formula & space group & case & theory & remark & result \\
\hline
H2(a) → 2 H(a) over Rh(111) predosed with O to 7.9 atoms/nm² & - & surface cell area 1.01 nm² & rev-vdW-DF2 & not checked against measurements; the search may have missed a lower arrangement of the layer & ΔrE for separately adsorbed species -0.32 eV \\
α-aluminium oxide & - & defect pair of an O-site vacancy and Si substituting for Al, charge 0, spin 1/2, about C1 symmetry, nucleus: O with 4 Al at 1.84 to 2.04 Å, 4.18 Å from the atom with the most spin & HSE & this charge is never the stable one & isotropic part of the ¹⁷O hyperfine tensor -56.8 MHz; anisotropic ¹⁷O hyperfine coupling constant b (A∥ = a + 2b) -5.65 MHz; eQV_zz/h at the ¹⁷O nucleus 2.51 MHz; η 0.37; spin density integrated over the atom's Voronoi cell 0.051 electrons; s-orbital spin population in the atom's PAW sphere 0.006 electrons \\
alpha-germanium monotelluride & R3m & Ti substituting for Ge & DD-RSH-CAM & - & distance between Ti and its nearest neighbor Te in the +1 charge state 2.86 Å; titanium displacement from the lattice site in the +1 charge state 0.31 Å; distance between Ti and its nearest neighbor Te in the 0 charge state 2.90 Å; titanium displacement from the lattice site in the 0 charge state 0.20 Å \\
perovskite SrTiO3 with 1 Hf for Ti in 4 formula units & - & (110) film at 0% biaxial strain, space group P1 & GGA-PBEsol & not checked against measurements; for one orientation of the dopants & total-energy difference (strained minus stress-free cell) 2.7 meV per formula unit; average in-plane stress (tensile positive) -0.7 GPa \\
Pca2₁ ZrO2 with an uncompensated oxygen-vacancy concentration of 1.56% of the O sublattice & - & (111) film, biaxial misfit strain -2%, Zr32O63 computational cell, one domain, axis 1 longest, P defined relative to fluorite and pointing along axis 3 & GGA-PBEsol & not checked against measurements & elastic stiffness coefficient c44 (Voigt notation) 84 GPa; elastic stiffness coefficient c55 (Voigt notation) 94 GPa; elastic stiffness coefficient c66 (Voigt notation) 131 GPa \\
the aqueous oxidation of the Si-Si bond of SiH2(OH)-Si(SiH3)2GeH3 (a cluster model of SiGe) by H2O2 & - & 3 further explicit waters, etchant at 1 mol/L, multistep oxidation & PBE0-D3(BJ)/SMD//B3LYP-D4 & this method missed its lab check & free energy of activation ΔG_act (25 °C, max. rise from reactants or any prior minimum) 72.5 kJ mol⁻¹; base-10 logarithm of the per-bond Eyring rate in s⁻¹ at 25 °C and an etchant concentration of 1 mol L⁻¹ 0.1 \\
uncovered (110) face of molybdenum & - & C atom (bonded to 2 H, C and Si) of intact adsorbed Si(nPr)Cl3, adsorbate coverage of 0.89 per nm² & RPBE ΔSCF on r2SCAN+rVV10 geometries & its lab check passed, but had no case like this; at best metastable, as a reacted form is lower & C 1s core-electron binding energy (CEBE) from EF on a scale anchored to one measured line 284.84 eV \\
ionizing collision of an electron with a free AlHF molecule producing AlF + H⁺ + 2e & - & - & B2GP-PLYP-D3(BJ)//ωB97X-D3(BJ) & not checked against measurements & thermochemical threshold at 0 K 14.95 eV \\
3-layer MoSe2 with AbA BcB CaC stacking & - & site letters run upward, anions uppercase, doped between two symmetric gate electrodes, Fermi statistics at 300 K, nuclei fixed, step = V_above − V_below with each vacuum potential extrapolated to mid-height between the outermost atoms & rev-vdW-DF2 & the same calculation in r2SCAN+rVV10 missed its lab check & potential step ΔV at 3×10¹³ cm⁻² hole doping -55.2 mV; potential step ΔV at 1×10¹³ cm⁻² hole doping -88.2 mV; potential step ΔV at 0.3×10¹³ cm⁻² hole doping -102.4 mV; potential jump at n = p = 0 -108.9 mV; electrostatic potential jump at a sheet electron density of 0.3×10¹³ cm⁻² -99.7 mV; electrostatic potential jump at a sheet electron density of 1×10¹³ cm⁻² -80.6 mV \\
hydrogen interstitial (H_i) in amorphous In-Zn oxide with In:Zn = 2:1 & - & average of 8 sites where the hydroxyl oxygen has 2 In and 1 Zn neighbors & HSE & a learned potential made the glass; not checked against measurements & lowest barrier for a single proton hop to another O in the +1 charge state 0.66 eV \\
β-Ga2O3 & C2/m & vacancy on O's site, threefold (two octahedral Ga neighbors) O site, charge +2, no free-carrier scattering, 1e20 defects/cm³ & HSE06 (partly with r2SCAN force constants) + T-matrix and Boltzmann transport & the same calculation in r2SCAN missed its lab check on dopants that give free carriers; the defect's scattering is probably a little low; the longest shear waves are probably too slow; a lower structure may have been missed; this charge state may not be the stable one & avg. phonon-defect relaxation rate 1/τ_def (f = 1 THz) 2.4 ns⁻¹ \\
carbon & Fd-3m & W substitutional, charge q = 0, 2S = 2 & PBEsol (partly with r2SCAN force constants) + T-matrix and Boltzmann transport & the same calculation in r2SCAN missed its lab check; leaves out scattering by the defect's spin or reorientation; rough, as it's largely extrapolated to long waves; from a small supercell, whose images affect the defect strongly & lattice thermal conductivity at 300 K for a defect concentration of 1 × 10²¹ cm⁻³ 76.6 W m⁻¹ K⁻¹ \\
nickel monoaluminide & Pm-3m & vacancy-assisted Ge migration, Al-site substitutional–vacancy pair, vacancy also on the Al site & PBEsol on r2SCAN geometries & not checked against measurements; an upper bound; activation energies built on it missed their lab check & migration barrier in all three dimensions 1.99 eV; highest transition-state energy among the impurity hops, referenced to the ground-state impurity–vacancy complex 1.54 eV \\
the gas-phase reaction cyclo[C(CH3)(SiI3)CHCHCHCH] → MeCp + SiI3 & - & - & r2SCAN+rVV10//PBE0-D3(BJ) & not checked against measurements & enthalpy of reaction at 298 K 229.9 kJ mol⁻¹ \\
gaseous GeH2F & - & name: fluorogermyl radical & ωB97M-V//ωB97X-D3(BJ) & - & cation relaxation energy (E_relaxed − E_neutral geometry) -1.07 eV; energy of the optimised anion relative to the vertically formed anion -0.65 eV \\
intermediate complex in the ligand exchange MoF6 + BCl3 → MoClF5 + BCl2F in the gas phase & - & 2S+1 = 1, both reactant-side and product-side bonds present & ωB97X-D3(BJ) & - & entropy minus the summed entropies of the isolated reactants, all at 1 bar and 298 K -155.5 J/(mol K); overall charge on the first reactant's atoms by Hirshfeld (stockholder) partitioning 0.12 e \\